DFT results

Task: estimate the PBE result for AlGa2P3 in I-4m2 (+1.5% equibiaxial strain in (001)).
Answer: energy difference ΔE with respect to the unstrained lattice 3.698 meV per atom and half-trace of the in-plane stress tensor (compression negative) 1.869 GPa

Task: estimate the GFN1-xTB (tight binding) result for ordered Sn0.5Ge0.5C7 in P-4m2 (+0.5% equibiaxial strain in (001)).
Answer: energy difference ΔE with respect to the unstrained lattice 0.738 meV per atom and half-trace of the in-plane stress tensor (compression negative) 3.240 GPa

Task: estimate the PET-OMAD-S (machine-learned potential) result for Pb6S3SeTe2 in C2/m (+1% biaxial strain in the (100) plane).
Answer: energy difference ΔE with respect to the unstrained lattice 1.500 meV per atom and half-trace of the in-plane stress tensor (compression negative) 0.825 GPa

Task: estimate the PBEsol result for chalcopyrite copper indium diselenide in I-42d (uniaxial [001] strain of -2%).
Answer: energy difference ΔE with respect to the unstrained lattice 1.131 meV per atom and uniaxial stress (+ tensile, − compressive) -0.715 GPa

Task: estimate the EAM (force field) result for Al2Cu in C2/m (+1% equibiaxial strain in (001)).
Answer: energy difference ΔE with respect to the unstrained lattice 2.895 meV per atom and half-trace of the in-plane stress tensor (compression negative) 3.364 GPa

Q: What does MACE-MPA-0 (machine-learned potential) give for C in Fd-3m (-3% uniaxial strain along [001], other dimensions held)?
A: The energy difference ΔE with respect to the unstrained lattice is 12.79 meV per atom and the uniaxial stress (+ tensile, − compressive) is -24.88 GPa.

Task: estimate the PET-OMAD-S (machine-learned potential) result for magnesium germanium nitride in P21/c (+2% equibiaxial strain in (010)).
Answer: energy difference ΔE with respect to the unstrained lattice 6.022 meV per atom and half-trace of the in-plane stress tensor (compression negative) 3.970 GPa

Q: What does EAM (force field) give for Fe3Co4Ni5 in Pmm2 (+1.8% shear strain between [001] and [010])?
A: The energy difference ΔE with respect to the unstrained lattice is 1.191 meV per atom and the shear stress component is 1.935 GPa.

Task: estimate the PBEsol result for an atomically thin sheet of SSeW (biaxial strain ε_∥ = +3%).
Answer: energy difference ΔE with respect to the unstrained lattice 26.03 meV per atom and average in-plane stress σ_2D (+ tensile, − compressive) 4.486 N/m

Q: What does MACE-MPA-0+D3(BJ) (machine-learned potential) give for ordered Mg0.5Zn0.5O in Pmma (+2% equibiaxial strain in (100))?
A: The energy difference ΔE with respect to the unstrained lattice is 6.833 meV per atom and the half-trace of the in-plane stress tensor (compression negative) is 4.529 GPa.

Task: estimate the SevenNet-l3i5 (machine-learned potential) result for Hf2CoNi3Si4 in C222 (-0.75% biaxial strain in the (100) plane).
Answer: energy difference ΔE with respect to the unstrained lattice 1.327 meV per atom and half-trace of the in-plane stress tensor (compression negative) -2.072 GPa

Task: estimate the PET-OMat-S (machine-learned potential) result for alpha-gallium (uniaxial [010] strain of +2%).
Answer: energy difference ΔE with respect to the unstrained lattice 1.716 meV per atom and uniaxial stress (+ tensile, − compressive) 1.351 GPa

Task: estimate the PET-OMAD-S+D3(BJ) (machine-learned potential) result for an atomically thin sheet of vanadium pentoxide (ε_xx = +2.4%, other strain components zero, x ∥ shortest lattice vector).
Answer: energy difference ΔE with respect to the unstrained lattice 4.521 meV per atom and σ_2D (uniaxial, tensile positive) 2.150 N/m

Q: What does EAM (force field) give for FeNiPdPt in Pmmm (+0.75% equibiaxial strain in (010))?
A: The energy difference ΔE with respect to the unstrained lattice is 0.762 meV per atom and the half-trace of the in-plane stress tensor (compression negative) is 1.249 GPa.

Q: What does rigid-ion Morse (force field) give for rutile SnO2 in P42/mnm (-3% uniaxial strain along [001])?
A: The energy difference ΔE with respect to the unstrained lattice is 12.45 meV per atom and the uniaxial stress (+ tensile, − compressive) is -11.20 GPa.

Q: What does PET-OMat-S+D3(BJ) (machine-learned potential) give for ordered Sc0.6In0.4N in C2/m (uniaxial [001] strain of -1.5%)?
A: The energy difference ΔE with respect to the unstrained lattice is 2.591 meV per atom and the uniaxial stress (+ tensile, − compressive) is -4.754 GPa.

Task: estimate the MACE-MPA-0 (machine-learned potential) result for HfSnSi2O8 in I-4m2 (+3% biaxial strain in the (110) plane, other dimensions held).
Answer: energy difference ΔE with respect to the unstrained lattice 28.70 meV per atom and half-trace of the in-plane stress tensor (compression negative) 13.11 GPa

Task: estimate the BLYP+D3 result for a sheet of Sb2S3 (-2% biaxial strain in its plane).
Answer: energy difference ΔE with respect to the unstrained lattice 3.164 meV per atom and average in-plane stress σ_2D (+ tensile, − compressive) -0.944 N/m

Q: What does PBE give for α-germanium telluride in R3m (-1% equibiaxial strain in (11-20))?
A: The energy difference ΔE with respect to the unstrained lattice is 1.332 meV per atom and the half-trace of the in-plane stress tensor (compression negative) is -0.761 GPa.

Task: estimate the PET-OMat-S (machine-learned potential) result for cubic perovskite potassium manganese fluoride (under biaxial strain of +2% in the (001) plane, other dimensions fixed).
Answer: energy difference ΔE with respect to the unstrained lattice 5.265 meV per atom and half-trace of the in-plane stress tensor (compression negative) 2.587 GPa

Q: What does MACE-MPA-0 (machine-learned potential) give for BaO6SrZr2 in Amm2 (uniaxial [010] strain of +0.75%)?
A: The energy difference ΔE with respect to the unstrained lattice is 0.529 meV per atom and the uniaxial stress (+ tensile, − compressive) is 1.492 GPa.

Task: estimate the PET-MAD-S 1.6 (machine-learned potential) result for T-La2CuO4 in I4/mmm (+3.6% biaxial strain in the (110) plane).
Answer: energy difference ΔE with respect to the unstrained lattice 24.34 meV per atom and half-trace of the in-plane stress tensor (compression negative) 7.702 GPa

Task: estimate the LDA result for As2In4PSb in Pmm2 (-1.2% equibiaxial strain in (001)).
Answer: energy difference ΔE with respect to the unstrained lattice 2.020 meV per atom and half-trace of the in-plane stress tensor (compression negative) -0.962 GPa

Q: What does PBE give for In3Sn in Cmmm (-1.5% equibiaxial strain in (010)) (remark: doubtful)?
A: The energy difference ΔE with respect to the unstrained lattice is 3.188 meV per atom.